Q: What does B3LYP-D4/C-PCM give for the Zr-O bond-breaking step in wet etching of ZrO2 (modeled by the Zr(OH)3-OZr(OH)3 cluster) by liquid water (hydrolysis in pure H₂O, 6 explicit waters in addition to the reactants) (remark: this method missed its lab check; the metal has fewer neighbors than in many solids, so may react far more easily than its film; the metal may hold too few waters; ωB97M-V's barriers on metals are below measured ones; forms with a further bridge, which can be much lower, were left out)?
A: The Gibbs free energy at 25 °C of the upper point relative to the lower point (points taken from the ωB97M-V barrier) is 43.2 kJ/mol.

Task: estimate the r2SCAN+rVV10 result for the band of the wag of CH2 bonded to C and Zn (mixed with the rock of CH3 bonded to C; one mode per cell) at the reacting site after the step Hf-O-H* + ZnEt2 → Hf-O-ZnEt* + C2H6 (earlier: HfCl4 binds at O-H and loses Cl as HCl, then H2O replaces the grafted group's Cl with OH, releasing HCl (three times)) on α-cristobalite SiO2(101) surface with 4.9 single silanol groups per nm² (1.6 nm² supercell) (remark: such values missed their lab check in r2SCAN+rVV10; the product may have lower forms).
Answer: harmonic vibrational wavenumber ν̃ 1203 cm⁻¹ and harmonic frequency with H replaced by D 996 cm⁻¹

Q: What does r2SCAN ΔSCF on r2SCAN+rVV10 geometries give for a C atom (in C12H29N3Ta; bonded to 3 H and C; one of 7 alike) of the adsorbed product of the step O-H* + Ta(NtBu)(NEt2)3 → O-Ta(NtBu)(NEt2)2* + HNEt2 on hydroxylated α-Al2O3(0001) surface with 15.3 bridging OH groups per nm² (surface concentration Γ = 0.73 nm⁻²) (remark: its lab check passed, but had no case like this; the product may have lower forms)?
A: The binding energy Eb of the carbon 1s level with respect to the vacuum level of the surface without adsorbates (calibrated to one measured line) is 288.72 eV.

Task: estimate the PBEsol + Boltzmann transport result for Ni3Sn4 (space group C2/m) (remark: the same calculation in r2SCAN missed its lab check).
Answer: phonon-limited resistivity at 295 K, xx component, along a 18.0 micro-ohm cm, phonon-limited resistivity at 295 K, yy component, along b 8.68 micro-ohm cm, electron–phonon-limited resistivity ρzz(295 K) 16.1 micro-ohm cm, ρxz at 295 K (phonon-limited) 6.04 micro-ohm cm and average electrical resistivity over crystal directions at 295 K, phonon scattering only 12.0 micro-ohm cm

Task: estimate the r²SCAN result for Co diffusion in bulk hcp Ru (remark: this method missed its lab check).
Answer: Q (formation + migration) 4.80 eV

Task: estimate the DD-PBE0 on HSE06 geometries result for a nitrogen–vacancy defect pair (N_O–V_O) in rock-salt magnesium oxide (charge 0, spin 1/2, about C2v symmetry, nucleus: O with 6 Mg at 2.09 to 2.14 Å, 2.09 Å from the atom with the most spin).
Answer: ¹⁷O hyperfine coupling (Axx + Ayy + Azz)/3 -17.4 MHz, anisotropic part b of the ¹⁷O hyperfine interaction (A∥ = a_iso + 2b) -3.26 MHz, ¹⁷O quadrupole coupling constant -0.50 MHz and Voronoi spin population of the atom 0.021 electrons

Q: What does DD-r2SCAN give for Y on Hf's site next to a vacancy of O in monoclinic HfO2 (space group P21/c) (in its lowest form at each charge) (remark: not checked against measurements)?
A: The trace of the relaxation volume tensor for q = -1, EF at the VBM is 5.2 Å^3, the relaxation volume ΔV_rel of the -1 charge state, Fermi energy at the conduction band edge is 4.0 Å^3, the dΔE_f/dε for (001) in-plane biaxial strain (positive in tension), q = -1, εF = 0 at the VBM is -107 meV/% and the slope of defect formation energy vs. tensile strain, uniaxial stress along [100], charge -1, Fermi level at the valence band edge is -63 meV/%.

Task: estimate the HSE06 ΔSCF result for an O atom (bonded to 1 Si at 1.61 Å and 1 Al at 1.75 Å with an angle of 118°; 2.4 Å from the defect's centre; 0.4 Å into the amorphous SiO2 from the interface) at an O vacancy with added H (charge -1; 1.4 Å into the amorphous Al2O3 from the interface) in a stack of bilayer of a-Al2O3 on top of a-SiO2 (remark: atoms' shifts narrowly missed their lab check; one small model of the interface; includes a wider rearrangement of the stack; includes this model's interface dipole).
Answer: O 1s core-level shift with respect to the mean binding energy in the interior of a-Al2O3 without the defect -0.21 eV

Q: What does HSE06 ΔSCF on r2SCAN geometries give for a cadmium–beryllium defect pair (Cd_Ga–Be_i) in wurtzite gallium nitride (space group P63mc) (charge +1, atom: Be with 3 N at 1.60 to 1.67 Å and 5 Ga at 2.22 to 2.55 Å, part of the defect) (remark: such values missed their lab check, which had only other elements)?
A: The Be 1s XPS chemical shift vs. Be on the Ga site (q = -1) is 2.04 eV.

Task: estimate the optB88-vdW//rev-vdW-DF2 result for the reaction Al(N(CH3)2)3Cl* → Al(N(CH3)2)2Cl* + N(CH3)2* on Al-terminated NiAl(100) (remark: this method puts whole depositions too far uphill).
Answer: reaction energy at infinite separation of the adsorbed species -0.72 eV

Task: estimate the HSE06 ΔSCF on r2SCAN+rVV10 geometries result for an N atom (in C2H6N; bonded to 2 C, and to Al of the surface) of the adsorbed product of the step Ti(NMe2)4 → Ti(NMe2)3* + NMe2* on bare AlN (10-10) substrate (surface concentration Γ = 1.08 nm⁻²) (remark: its lab check passed, but had no case like this; the product may have lower forms).
Answer: binding energy Eb of the nitrogen 1s level with respect to the vacuum level of the surface without adsorbates (calibrated to one measured line) 402.50 eV and XPS chemical shift of N 1s from the substrate component 1.38 eV

Q: What does r2SCAN+rVV10//rev-vdW-DF2 give for the reaction TaCp(CO)4(g) + 2 SiH3N(CH3)2(g) → TaSi2(s) + 2 CH3NCH2(g) + 5/2 C2H4(g) + 4 CO(g) + 3/2 H2(g) (remark: this method missed its lab check, putting depositions too far uphill)?
A: The electronic contribution to the reaction energy is 5.47 eV, the Gibbs free energy of reaction at 200 °C and 1 bar partial pressure of each gas is 0.38 eV, the Gibbs free energy of reaction at 300 °C and 1 bar partial pressure of each gas is -0.61 eV and the Gibbs free energy of reaction at 400 °C and 1 bar partial pressure of each gas is -1.59 eV.

Q: What does ωB97M-V/C-PCM//B3LYP-D4 give for the reaction in which Br2 oxidises the Ge–Ge bond of the germanium model fragment GeH2(GeH3)-GeH3 in an aqueous medium (extra explicit H2O: 3, etchant: 1 mol/L, mechanism: one-step oxidation) (remark: this method missed its lab check; ωB97M-V's barriers for Ge and SiGe are far above those from measured etch rates)?
A: The activation free energy at 25 °C (largest rise from the reactants or any earlier minimum) is 130.5 kJ/mol and the base-10 logarithm of the per-bond Eyring rate in s⁻¹ at 25 °C and an etchant concentration of 1 mol L⁻¹ is -10.1.

Task: estimate the G0W0@ωB97X-D3(BJ)//ωB97X-D3(BJ) result for gaseous TiF3(NMe2) (name: (dimethylamido)trifluorotitanium) (remark: not checked against measurements).
Answer: binding energy of occupied level 1 counted down from the HOMO, degenerate levels counted once 9.8 eV, binding energy of occupied level 2 counted down from the HOMO, degenerate levels counted once 12.5 eV, binding energy of occupied level 3 counted down from the HOMO, degenerate levels counted once 14.0 eV, binding energy of occupied level 4 counted down from the HOMO, degenerate levels counted once 14.3 eV, binding energy of occupied level 5 counted down from the HOMO, degenerate levels counted once 14.6 eV and binding energy of occupied level 6 counted down from the HOMO, degenerate levels counted once 14.7 eV

Q: What does HSE06-D3(BJ)//r2SCAN+rVV10 give for the reaction Zr(acac)3* + F* + Sn(acac)2(g) → Zr(acac)4* + SnF(acac)(g) at a top Zr atom (originally bonded to 6 F; already out on the surface, 6.4 Å from its lattice site) on surface-fluorinated monoclinic ZrO2(-111) (F coverage: 18.0 atoms/nm²) (for a reconstructed variant of the surface, lateral cell area 1.33 nm²) (remark: not checked against measurements; a state may be metastable; crowded by its periodic images; the surface has many rebuilt forms, and lower ones may exist; the surface is metastable, as it has a lower form)?
A: The reaction energy of ligand uptake is 0.46 eV.

Q: What does ωB97M-V//ωB97X-D3(BJ) give for gaseous TaCl3(NiPr2) (name: trichloro(diisopropylamido)tantalum) (remark: not checked against measurements; a ground state's spin is unsure; spin-contaminated)?
A: The adiabatic electron affinity is 1.12 eV.

Q: What does r²SCAN give for cleavage fracture on a (100) plane decorated with Be_Mo substitutional defects in Mo (molybdenum) (space group Im-3m) (2.52 Be atoms/nm² (1 per 4 primitive surface cells), charge-neutral supercell, cleaved between atomic layers 1.58 Å apart) (remark: not checked against measurements; r2SCAN probably overstates the clean faces' magnetism)?
A: The Griffith work of fracture after relaxation (both fracture surfaces together) is 6.19 J m⁻².

Task: estimate the HISS + transition-state theory with r2SCAN prefactors result for oxygen vacancy in amorphous In2O3 (180-atom supercell, sample 4) (remark: a learned potential made the glass; not checked against measurements).
Answer: log10 of the defect diffusion coefficient in cm²/s for charge state +2 at 100 °C -21.7 and log10 of the defect diffusion coefficient in cm²/s for charge state +2 at 200 °C -17.0

Q: What does HSE give for Cl_i in the amorphous HfO2 plus amorphous SiO2 stack between TiN(001) electrodes, with an excess O areal density of 1.7 nm⁻² (2.3 Å from the electrode's outer plane at interface 1 (with the amorphous HfO2), 8.6×10¹³ per cm²) (remark: one site in one model; the defect moves or rebonds away from this site)?
A: The number of electrons the electrode gains from the defect, from Bader analysis is -0.51 and the net Bader charge of the Cl atom is -0.73 e.

Task: estimate the HSE06 on r2SCAN geometries result for an In atom (bonded to 5 O; to 6 O without the defect; 2.67 Å from the defect) at an O vacancy (charge +2; the missing O was bonded to 2 In and 2 Zn; nearest metals Zn at 2.3 Å, Zn at 2.3 Å, In at 2.7 Å, In at 3.0 Å and Zn at 3.0 Å) in amorphous indium zinc oxide with an atomic In:Zn ratio of 1:2 (remark: such values missed their lab check, which had only other elements; a learned potential made the glass).
Answer: quadrupole coupling constant C_Q of ¹¹⁵In 220 MHz

Q: What does r2SCAN with semicore states give for a Zn atom (bonded to 5 O at 1.94 to 2.49 Å) in amorphous indium zinc oxide with an atomic In:Zn ratio of 1:5 (defect-free, melt-quenched sample 3) (remark: such values missed their lab check; a learned potential made the glass)?
A: The C_Q (e²qQ/h) of ⁶⁷Zn is -21.7 MHz.

Task: estimate the HSE06 on r2SCAN geometries result for an In atom (bonded to 6 O; 3.65 Å from the defect) at interstitial H (charge -1; as H on metal; nearest metals Zn at 1.6 Å, Zn at 2.4 Å, Zn at 2.4 Å, Zn at 2.7 Å and Zn at 3.2 Å) in amorphous indium zinc oxide with an atomic In:Zn ratio of 1:3 (remark: such values missed their lab check, which had only other elements; a learned potential made the glass; usually not the lowest form at this charge; includes a lasting rearrangement of the glass).
Answer: quadrupole coupling constant C_Q of ¹¹⁵In 196 MHz

Task: estimate the LAK on r2SCAN geometries result for a Ga atom (bonded to 4 O; to 5 O without the defect; 2.10 Å from the defect) at an O vacancy (charge +2; the missing O was bonded to 3 Ga; nearest metals Ga at 1.7 Å, Ga at 2.1 Å, Ga at 2.8 Å, Ga at 3.1 Å and Ga at 3.6 Å) in Ga2O3 (amorphous) (remark: such values missed their lab check; a learned potential made the glass; includes a lasting rearrangement of the glass).
Answer: ⁷¹Ga QCC (C_Q) -12.9 MHz

Task: estimate the PBEsol on rescaled r2SCAN geometries result for a freestanding nanowire (growth direction [110], diameter 0.79 nm) of Al3Zr (zirconium trialuminide) (space group I4/mmm) (D023, Al12Zr4 per 16-atom repeat, 300 K, conduction along the wire) (remark: not checked against measurements; very sensitive to the Fermi level; run without spin, though it may be magnetic).
Answer: ballistic conductance Gb 2.60 G₀, area-normalized ballistic conductance 0.416 ×10¹⁵ S/m², ratio of ballistic conductance per cross-sectional area to that of the bulk 0.957 and conductivity normalised by its bulk value at the same constant τ 0.383